compound, symmetry, theory, energy separation ΔE to the next valence band [eV]
CsK₂ReO₄, I-4, r2SCAN meta-GGA, 1.39
CaY2SnO6, R3, r2SCAN meta-GGA, 0.02
Sr₂Hf₇O₁₆, R-3, r2SCAN meta-GGA, 0.10
ordered BaSe₀.₇₅S₀.₂₅, Cmmm, r²SCAN+rVV10, 0.00
ZnF2, Pbcn, r2SCAN meta-GGA, 0.00
LiB₁₃C₂, Imma, r2SCAN meta-GGA, 0.22
delafossite PrCuO₂, -, r2SCAN meta-GGA, 0.00
CsDyMgTe3, Cmcm, r²SCAN+rVV10, 0.03
Cs₂KCa₂Cl₇, I4/mmm, r²SCAN+rVV10, 0.00
BaSi₇N₁₀, Pc, r2SCAN meta-GGA, 0.00
P₄N₃Cl₁₁, R3, r²SCAN+rVV10, 0.00
Cu₂CdSiS₄, I-42m, r2SCAN meta-GGA, 0.00